1. InGaZnO4, primary knock-on oxygen atom, layered, Ga/Zn-ordered structure, axes b < a < c, bonded to 3 In and 1 Zn, 182-atom cell at 0 K, kicked along [-0.12 -1 0.98], 48° from pointing at a bonded neighbour, on a line that passes 0.6 Å from the Ga atom 4.5 Å ahead: r2SCAN molecular dynamics (remark: this method missed its lab check in oxides; may be off, as a trajectory didn't conserve energy well) Ed (any lasting lattice damage) 15.0 eV, threshold displacement energy for Frenkel pair formation (not necessarily involving the struck atom) 15.0 eV
2. YAl3N4 (#8), Pb replacing Al, an ordered alloy, on the 2a site with 4 N neighbours at a mean 1.96 Å, with the pure elements as reservoirs: r2SCAN with HSE06 band edges (remark: not checked against measurements) formation energy with the Fermi level at midgap 4.66 eV, thermodynamically stable charge state at EF = E_VBM + Eg/2 1 e
3. otherwise H-covered cubic SiC(001)-2×1 (3C polytype), reaction SiH4(g) → SiH3* + H* (dissociative adsorption) at the two atoms of one dimer (bare Si and bare Si), 1.52 nm² cell: r2SCAN+rVV10 r(Si-Si), bond formed, in the product geometry 2.37 Å, H-Si internuclear distance across the new bond in the optimized product structure 1.49 Å
4. ordered Hf0.5Zr0.5O2 (#7), W–Sc defect pair (W_Hf–Sc_Hf), polar orthorhombic phase, Hf and Zr in alternate (001) planes, charge 0, spin 1/2, about C1 symmetry, nucleus: W with 7 O at 1.94 to 2.23 Å, part of the defect and with the most spin: PBEsol on HSE06 geometries site spin magnetisation (Voronoi-cell integration) 0.675 electrons